First-principles data

Within r2SCAN, Mg2SnSiN4 in I-42m is found to have a c_V(298 K) of 0.527 kJ/(kg K).
Within r2SCAN+rVV10, AgMgGaSe3 in Cm is found to have a c_V(298 K) of 0.321 kJ/(kg K).